tantalum manganese sulfide TaMn2S6 (C2/m) | r2SCAN+rVV10 | average distance from Mn to its 6 nearest neighbors 2.338 Å